Simulation summary

Crystal & Symmetry & System & Theory & Result \\
\hline
Co3CuAl2 & P4mm & biaxially strained by -3% in the (001) plane & PBEsol+DMFT & largest paramagnetic-state d-shell local moment at long times 0.651 μB; largest instantaneous d-electron local moment 1.504 μB; quasi-particle mass in units of the bare band mass 1.964 \\
NaMoTl2F6 & Fm-3m & biaxially strained by -1% in the (111) plane & PBEsol+DMFT & largest paramagnetic-state d-shell local moment at long times 2.857 μB; largest instantaneous d-electron local moment 2.954 μB \\
Mn2CoZn & P4mm & +1.5% biaxial strain in the (100) plane & PBEsol+DMFT & largest paramagnetic-state d-shell local moment at long times 3.559 μB; largest instantaneous d-electron local moment 3.692 μB \\
Co10SiGe & Imm2 & - & PBEsol+DMFT & largest paramagnetic-state d-shell local moment at long times 0.626 μB; largest instantaneous d-electron local moment 1.544 μB; quasi-particle mass in units of the bare band mass 2.005 \\
Sc2Co3Ga & R-3m & - & PBEsol+DMFT & largest paramagnetic-state d-shell local moment at long times 0.292 μB; largest instantaneous d-electron local moment 1.451 μB; quasi-particle mass in units of the bare band mass 1.418 \\
La2PdZnAs2O2 & P-4m2 & uniaxial [100] strain of +1.6% & PBEsol+DMFT & largest paramagnetic-state d-shell local moment at long times 0.058 μB; largest instantaneous d-electron local moment 0.769 μB; quasi-particle mass in units of the bare band mass 1.024 \\
Hf3Ru2Au & P4/mmm & - & PBEsol+DMFT & largest paramagnetic-state d-shell local moment at long times 0.076 μB; largest instantaneous d-electron local moment 1.465 μB; quasi-particle mass in units of the bare band mass 1.032 \\
InVO4-III & - & uniaxial [100] strain of -1.6% & PBEsol+DMFT & largest paramagnetic-state d-shell local moment at long times 0.000 μB; largest instantaneous d-electron local moment 1.477 μB \\
GdCuMnGe2 & I-4m2 & - & PBEsol+DMFT & largest paramagnetic-state d-shell local moment at long times 2.944 μB; largest instantaneous d-electron local moment 3.221 μB \\
NbAg2Au & I4/mmm & - & PBEsol+DMFT & largest paramagnetic-state d-shell local moment at long times 0.314 μB; largest instantaneous d-electron local moment 1.888 μB; quasi-particle mass in units of the bare band mass 1.216 \\
infinite-layer SrCuO2 & P4/mmm & uniaxial [100] strain of +2.25% & PBEsol+DMFT & largest paramagnetic-state d-shell local moment at long times 0.147 μB; largest instantaneous d-electron local moment 0.742 μB; quasi-particle mass in units of the bare band mass 1.533 \\
Mn2CoSn & F-43m & uniaxial [111] strain of +2.4% & PBEsol+DMFT & largest paramagnetic-state d-shell local moment at long times 3.584 μB; largest instantaneous d-electron local moment 3.729 μB \\